Simulation summary

bare tetragonal W2N(001), of the β-Mo2N type, surface W atom (bonded to 3 N; 0.3 Å below the surface's top heavy atom; one of 8 alike) by r2SCAN+rVV10 (remark: the surface is metastable, as it has a lower form) -> shortest bond length W-N 2.01 Å, longest bond length W-N 2.16 Å